LAK on r²SCAN geometries predicts that an In atom (bonded to 6 O; to 5 O without the defect; 2.71 Å from the defect) at an O vacancy holding two H (charge +2; as one H on metal and a hydroxyl; the missing O was bonded to 3 In and 1 Zn; nearest metals In at 2.0 Å, In at 2.5 Å, In at 2.6 Å, Zn at 2.6 Å and In at 3.6 Å) in In-Ga-Zn oxide (amorphous, 5:1:3 metal atomic ratio) (remark: such values missed their lab check, which had only other elements; a learned potential made the glass) has a C_Q (e²qQ/h) of ¹¹⁵In of 79 MHz.
CCSD(T)//PBE0-D3(BJ) gives the gas-phase reaction Te(iBu)Cl → TeCl + iBu (remark: spin-orbit coupling is treated only roughly) a bond dissociation enthalpy (BDE) at 298 K of 224.5 kJ/mol.
ωB97M-V//PBE0-D3(BJ) predicts that gaseous LaCl2 has a ground-state spin multiplicity, M = 2S + 1 of 2.
TASK gives an O vacancy near the interface of amorphous HfO2 on amorphous SiO2 (0.3 Å into the amorphous HfO2 from interface 1, at a site bonded to 1 Hf + 1 Si) (remark: one site in one model; shallow levels aren't counted; a lower structure may be missing) an equilibrium charge state for EF = E_VBM of a-HfO2 of 2 e and an equilibrium charge state at EF = EC in a-HfO2 of 0.00 e.
ωB97X-D3(BJ) gives the transition state of the gas-phase reaction MoO2Br2 + Si(OH)(NH2)3 → MoO2(OSi(NH2)3)Br + HBr (singlet path; second reactant: a molecular model of a silanol on nitride; surface modeled: silicon nitride) (remark: another of the model's groups binds in the highest saddle, which may lie too low) an unsigned imaginary frequency νi of 535 cm-1, a length of the additional Mo-N bond between the two reactants of 2.24 Å, a Mayer bond index of the additional Mo–N bond joining the two reactants of 0.51 and a sum of Hirshfeld charges on the atoms of the first reactant of -0.19 e.
r2SCAN meta-GGA predicts that Ru impurity at the bcc-Mo Σ13(431)[-111] STGB (solute replacing Mo at 2.9 Å from the GB plane, coverage of 1 atom per 1.01 nm²) (remark: this method missed its lab check) has a dopant or impurity segregation energy, bulk Mo substitutional site as zero (negative if trapped) of -0.20 eV.
HSE06 hybrid DFT predicts that a V(Zn)-Si(Zn) pair in wurtzite zinc oxide (charge +1, spin 1/2, about C1 symmetry, nucleus: Zn with 4 O at 1.93 to 2.01 Å, 2.01 Å from the atom with the most spin) (remark: the isotropic part lacks core polarization) has an isotropic hyperfine coupling constant of ⁶⁷Zn of -17.5 MHz and a ⁶⁷Zn anisotropic hyperfine constant b (A∥ = a + 2b) of 2.15 MHz.
r2SCAN meta-GGA gives oxygen vacancy (V_O) in amorphous indium gallium oxide with In:Ga = 1:2 (averaged over sites, Fermi level at EC, chemical potential from ½O2) (remark: a learned potential made the glass; not checked against measurements; some of its traps are shallow in r2SCAN, and may ionise in a larger cell) a formation energy of the defect in the 0 charge state of 3.83 eV.
rev-vdW-DF2 on r²SCAN+rVV10 geometries predicts that one N2 molecule in OSG (SiCOH) with one methyl group per three Si atoms (modeled as Si30C10O55H30) (diffusion bottleneck in a single cell, its center 0.53 Å from the closest atom of the guest-free glass, closest contact d(N–H) = 2.46 Å) (remark: not checked against measurements; the glass is a bond-switching model) has a permeation barrier (highest point on the lowest-barrier path through the glass, relative to the free gas) of 0.60 eV and a diffusion barrier (highest point on the lowest-barrier path through the glass, relative to the lowest-energy site) of 0.86 eV.
r²SCAN on r²SCAN+rVV10 geometries gives a surface O atom (bonded to H and Si, and to Si of the adsorbate; donating an H bond to O; 0.1 Å below the adsorbate-free surface's top heavy atom) beside intact adsorbed SiCl2 on a-SiO2 with OH coverage of 4.1 nm⁻² (adsorbate coverage of 0.69 per nm²) (remark: one small patch, and a learned potential made the glass; the surface is metastable, as it has a lower form; at best metastable, as a reacted form is lower) a ground-state Bader charge of O of -1.58 e and a Bader charge on O in the core-hole state, including the charge of the hole of -0.93 e.
r²SCAN-D4/SMD//B3LYP-D4 with no outer waters and a literature proton hydration energy gives the reaction [In(CH3N5)(OH)(H2O)4]²⁺ ⇌ [In(CH3N5)(OH)2(H2O)3]⁺ + H⁺ in aqueous solution (ligand, in any protonation state: 5-aminotetrazolate) (remark: the same calculation in ωB97M-V/SMD missed its lab check; the method's mean absolute error on like measurements is 4.0 log units) a pK_a at 25 °C of 3.8.
r²SCAN+rVV10 gives a substrate-free ZrO2 film with a thickness of 12 cation layers, cut parallel to the (001) plane of the polar Pca21 crystal (polarization along the c axis, (1×2) surface cell, 1 O²⁻ added to the positive side and 1 removed from the negative side per 53 Å²) (remark: not checked against measurements; the k-mesh can miss a band edge) an ionisation energy EI on the P+ side of 7.27 eV, an ionisation energy at the polarisation's negative face of 7.49 eV, an electron affinity χ of the positively poled surface of 3.55 eV, a depth of the conduction band minimum below the vacuum level of the negative polar face of 3.78 eV and a computed bandgap (counting any surface states) of 3.7 eV.
transition-state theory on rev-vdW-DF2//r²SCAN+rVV10 predicts that the reaction benzotriazole → C6H4N3* + H* (by C-H scission) on bare Ru(0001) (1.01 nm² cell, gas at 10 Pa) (remark: this method missed its lab check on sticking probabilities; with estimated vibrations) has a decadic logarithm of the rate coefficient in s⁻¹ for reaction out of the adsorbed state at 250 °C of 5.2.
CCSD(T)//ωB97X-D3(BJ) predicts that the loss of F⁻ from CoF(OH) on gas-phase electron attachment to leave neutral Co(OH) (remark: not checked against measurements) has a minimum energy thermochemically required for the reaction at 0 K of 2.15 eV.
HSE06 on r²SCAN geometries gives an In atom (bonded to 5 O; 2.50 Å from the defect) at an O vacancy (charge +2; the missing O was bonded to 4 In; nearest metals In at 2.1 Å, In at 2.2 Å, In at 2.5 Å, In at 2.7 Å and Ga at 3.7 Å) in amorphous In-Ga oxide (In:Ga = 1:1) (remark: such values missed their lab check, which had only other elements; a learned potential made the glass; the sign means little, as η is near 1) a C_Q (e²qQ/h) of ¹¹⁵In of 223 MHz.
PBE0-D3(BJ)//ωB97X-D3(BJ) predicts that the Ge(OAc)⁺ + OAc⁻ channel in the electron-impact ion-pair dissociation of gas-phase Ge(OAc)2 (remark: not checked against measurements) has a minimum energy thermochemically required for the reaction at 0 K of 7.75 eV.
optB88-vdW//rev-vdW-DF2 gives the reaction C2H4* → 2 CH2* on Al-terminated γ-TiAl(110) (remark: the same calculation in rev-vdW-DF2 missed its lab check) an activation energy from the adsorbed reactant of 0.87 eV and an energy of the activated complex relative to the reactant in the gas phase of 0.64 eV.
HSE06 hybrid DFT gives the Cr(Hf) defect in monoclinic hafnium oxide (charge -2, spin 2, about C1 symmetry, nucleus: O with 2 Hf at 1.97 to 2.08 Å and 1 Cr at 1.98 Å, 1.98 Å from the atom with the most spin) a ¹⁷O principal hyperfine coupling constant (smallest in magnitude) of 0.51 MHz, a principal component of A(¹⁷O) with the second-largest magnitude of -0.62 MHz, a principal component of A(¹⁷O) with the largest absolute value of 1.85 MHz and a core spin-polarisation contribution to A_iso(¹⁷O) of 0.19 MHz.
PBE0-D3(BJ)//ωB97X-D3(BJ) gives IrO2F⁺ formation from gas-phase IrO2F2 (e⁻ + IrO2F2 → IrO2F⁺ + F + 2e⁻) (remark: not checked against measurements) a minimum energy thermochemically required for the reaction at 0 K of 12.99 eV.
r²SCAN+rVV10 predicts that SiMe3(NMe2) adsorbed on GaN(0001), with NH2 on three in four of the top Ga atoms and NH3 on the rest (coverage 0.95 per nm², intact) (remark: the slab has an unscreened polarization field) has a deformation energy of the surface of 0.03 eV, an adsorbate preparation energy of 0.04 eV, an interaction energy between the deformed adsorbate and the deformed surface of -0.67 eV and a non-local dispersion part of the adsorption energy of -0.40 eV.
r²SCAN + T-matrix and Boltzmann transport predicts that the Li(Zn) defect in ZnInGaO4 (indium gallium zinc oxide) (space group R3m, #160) (ordered approximant, 1e20 defects/cc, each with charge -1, excl. free-carrier scattering, directional avg.) (remark: this method missed its lab check on dopants that give free carriers; the real, disordered material conducts heat much less well) has a lattice thermal conductivity κL at 300 K in the mass-only approximation for defect scattering of 23.2 W m-1 K-1.
r²SCAN+rVV10 predicts that polar Pca2₁ HfO2 containing Gd on 6.25% of cation sites together with compensating O-site vacancies on 1.56% of O sites (cell and ions relaxed to zero stress, single Hf30Gd2O63 SQS cell, single-domain state, 1 along the long axis, 3 along P measured from the fluorite phase) (remark: not checked against measurements) has a d33 of -2.4 pm/V, a d31 of -2.1 pm/V, a d32 of -2.1 pm/V, a d15 of -2.4 pm/V, a d24 of 6.6 pm/V and a clamped-film piezoelectric coefficient d33,f along c of -3.72 pm/V.
PBEsol ΔSCF on HSE06 geometries predicts that the mean line of the regular Si atoms inside the amorphous SiO2 on the channel's lower face in a stack of HfO2/SiO2 on Si(001) (model 2) (remark: one small model of the interface; the frozen core made Si's shifts 12% too large in test molecules; includes this model's interface dipole) has a Si 2p chemical shift from the average binding energy in the bulk-like region of the elemental Si of 3.23 eV.
transition-state theory on PBE0-D3(BJ) on r²SCAN+rVV10 geometries gives one Cl2 molecule in amorphous organosilicate dielectric (SiCOH) with a CH2 bridge fraction of 0.25 (model composition Si32C16O48H32) (remark: not checked against measurements; the glass is a bond-switching model; may hold only below about 10^4 Pa; for the intact gas, which may also react with the glass; may be too low, as a cell with no path isn't counted; uncertain by an order of magnitude or more; a real film may be far more permeable; in some cells one of the path's saddles is unconfirmed, so the barrier may be too low) a log₁₀[P/(mol m⁻¹ s⁻¹ Pa⁻¹)] for the dilute gas at 25 °C, 2-cell median of -56.6.
r²SCAN+rVV10 gives the band of the symmetric Si-H stretch of SiH3 bonded to Ge (mixed with the antisymmetric Si-H stretch of SiH3 bonded to Si; 2 modes per cell) at the reacting site after the step Si2H6(g) → SiH3* + SiH3* (at neighbouring atoms of two dimers in one row (bare Si and bare Ge)) on otherwise H-passivated Si(001)-(2×1) surface (2.4 nm² supercell) (remark: the product may have lower forms) an intensity-weighted mean harmonic frequency of 2200 cm-1, an anharmonic frequency (Morse estimate) of 2123 cm-1 and a vibrational wavenumber in the harmonic approximation with hydrogen exchanged for deuterium of 1577 cm-1.
r2SCAN meta-GGA gives the 12 non-hydroxyl O atoms (those within 4 Å of the defect) at interstitial H (charge +1; as a hydroxyl; nearest metals In at 2.5 Å, Ga at 2.7 Å, In at 2.7 Å, In at 2.9 Å and Ga at 2.9 Å) in amorphous In-Ga-Zn oxide (In:Ga:Zn = 2:1:2) (remark: not checked against measurements; a learned potential made the glass; without the cell's charged background, about 0.2 eV higher per unit of positive charge) a mean O 1s ΔBE (initial state, same atoms, defective minus defect-free) of 0.13 eV.
RPBE predicts that the fcc Cu Σ13(510)[001] STGB (remark: not checked against measurements) has a work of separation (W_sep) of 1.92 J m⁻².
harmonic transition-state theory on RPBE//rev-vdW-DF2 predicts that the reaction MoO(NH)(OH)* + H* → MoO(NH)* + H2O* on Mo/N-terminated β-Mo2N(001) has a lg(kf/s⁻¹) at 200 °C, site-normalised, unit coverages of -0.1, a lg(kf/s⁻¹) at 300 °C, site-normalised, unit coverages of 2.3, a lg(kf/s⁻¹) at 400 °C, site-normalised, unit coverages of 4.0 and a common logarithm of the rate constant of the back reaction in s⁻¹ per site, at 300 °C and unit coverages of 6.8.
RPBE//r²SCAN+rVV10 predicts that the reaction H2S(g) → SH* + H* (dissociative adsorption; SH goes to the In atom and H to the P atom) at two bonded surface atoms (bare In and bare P) on clean InP(110) surface (1.47 nm² surface cell) (remark: not checked against measurements) has an E(pre-reaction complex) − E(surface) − E(gas-phase reactant) of -0.32 eV and an energy change on forming the product from the separated reactants of -0.60 eV.
r²SCAN+rVV10 gives one N2 molecule in hydrogenated amorphous silicon carbide (SiC:H) with 42% H (modelled as Si40C44H60) (remark: not checked against measurements; the glass is a bond-switching model) an E(host + gas) − E(host) − E(free gas) at the most stable site (median of 5 cells) of 0.01 eV and a ZPE-corrected solution energy at the most stable site (relative to the free gas, negative if bound, median of 5 cells) of 0.05 eV.
scalar-relativistic r²SCAN predicts that a single gas-phase pair of neutral B and Y atoms (head-on impact, CM-frame energies, lowest electronic state obtained) (remark: not checked against measurements) has a turning-point distance for a collision energy of 1000 eV of 0.3741 Å and a turning-point distance for a collision energy of 3000 eV of 0.2273 Å.
r²SCAN with HSE06 band edges + a hydrogenic model with r²SCAN's band mass predicts that the B(Ge) defect in GeSi3 (space group P-4m2, #115) (ordered alloy) (remark: this method missed its lab check) has a charge-state transition level (-1/0) referenced to the VBM of 0.03 eV and a charge-state transition level (-1/0) under the CBM of 0.90 eV.